1. NbTi3N4 [P4/mmm, no. 123], (110) surface, 10.8-Å-thick slab: GGA-PBE mean nearest-neighbour (NN) spacing 2.081 Å, z_max − z_min of the slab's atomic positions 9.009 Å, minimum nearest-neighbour distance 2.005 Å
2. PbS [I4/mmm], neutral S vacancy, under +2.25% of biaxial strain in the (001) plane, 32-atom cell, Pb-rich: PET-OMat-S (machine-learned potential) energy of formation 1.17 eV
3. TaNbS4, sheet: optB88-vdW (remark: doubtful: the cell and its end members may not have kept one structure) enthalpy of mixing from the two-dimensional end members TaS2 and NbS2 of the same structure type -2.818 meV per atom
4. Ta3CN2 [Cm, no. 8]: GGA-PBE DOS within ~0.4 eV of EF 0.406 states/eV per atom
5. GaIn3Te2Se2 [P3m1, no. 156], Sb substitutional on Te (Sb_Te) (site 1 of 2), 1 out of 8: LDA (remark: doubtful: it includes the strain energy of another functional's geometry) ΔE_sub 1.20 eV
6. MgCl2 [P4_2/mnm, no. 136], neutral vacant Mg site (Va_Mg), in-plane strain: -1% biaxial, plane: (001), cell size: 24 atoms, μ_Mg at the Mg-rich limit: PW91 (remark: doubtful: it includes the strain energy of another functional's geometry) energy of formation 7.52 eV
7. In4PAs2Sb [R3m, no. 160], neutral vacant P site (Va_P), supercell size: 32 atoms, reference: pure elements: GGA-PBE energy of formation 1.62 eV
8. ScLaO3 [C2/m, no. 12]: GGA-PBEsol (remark: doubtful: it includes the strain energy of another functional's geometry) heat of formation -3.48 eV per atom